Task: estimate the r2SCAN result for planar-constrained hexagonal h-AlN with 16.7% of the cations replaced by Zn and 16.7% by Hf (Al₃₂Zn₈Hf₈N₄₈ SQS supercell, one configuration, coherent with wurtzite (0001) at +3% biaxial strain) (remark: not checked against measurements).
Answer: energy difference from the wurtzite film, E − E_film(wurtzite) 155.2 meV per formula unit

Q: What does HSE06 on r²SCAN+rVV10 geometries give for planar-constrained hexagonal h-AlN with 8.33% of the cations replaced by Zn and 8.33% by Ti (Al₄₀Zn₄Ti₄N₄₈ SQS supercell, one configuration, coherent with wurtzite (0001) at 0% biaxial strain) (remark: not checked against measurements)?
A: The energy difference from the wurtzite film, E − E_film(wurtzite) is 353.8 meV per formula unit.